{"compound": "Si(001)-(2×1), bare except at the reaction site", "system": "reaction CH2* → CH* + H* (decomposition of an adsorbed fragment; the group's H moves to a surface Si atom that is bonded to its site) bridging neighbouring atoms of two dimers in one row (Si and Si), 2.36 nm² supercell", "method": "transition-state theory on HSE06-D3(BJ)//r2SCAN+rVV10", "remark": "r2SCAN+rVV10 missed its lab check on barriers; a state with two lone dangling bonds may have a lower, spin-polarized form", "log10 of the rate constant of crossing the barrier in s⁻¹ (400 °C)": -2.6, "log10 of the rate constant of crossing the barrier in s⁻¹ (600 °C)": 1.1, "log10 of the rate constant of crossing the barrier in s⁻¹ (800 °C)": 3.4, "log10 of the rate constant of crossing the barrier in s⁻¹ (1000 °C)": 5.0}
{"compound": "gas-phase reaction Zn(OMe)2 → Zn(OMe) + OMe", "method": "a collision-limit estimate on ωB97M-V//PBE0-D3(BJ)", "remark": "not checked against measurements", "log10 of an upper bound on the high-pressure rate constant in s⁻¹ (200 °C)": -18.7, "log10 of an upper bound on the high-pressure rate constant in s⁻¹ (300 °C)": -12.2, "log10 of an upper bound on the high-pressure rate constant in s⁻¹ (400 °C)": -7.6}